Calculated properties

DFT (r2SCAN) predicts that Cu$_{2}$InGaS$_{4}$ (copper indium gallium sulfide) (space group I$\bar{4}$2m, No. 121) has a volume of 19.8 Å³ per atom.